DFT results

| Compound | Symmetry | Case | Functional | Remark | ¹⁹⁷Au Fermi contact term a_iso [MHz] | b(¹⁹⁷Au) (A∥ = A_iso + 2b) [MHz] |
|---|---|---|---|---|---|---|
| alpha-Al2O3 | R-3c | interstitial Au, charge 0, spin 1/2, about C1 symmetry, nucleus: Au with 3 O at 2.13 to 2.23 Å and 4 Al at 2.28 to 2.41 Å, part of the defect and with the most spin | r2SCAN on HSE06 geometries | transition-metal guests' couplings missed their lab check; this charge is never the stable one | 1906 | 2.05 |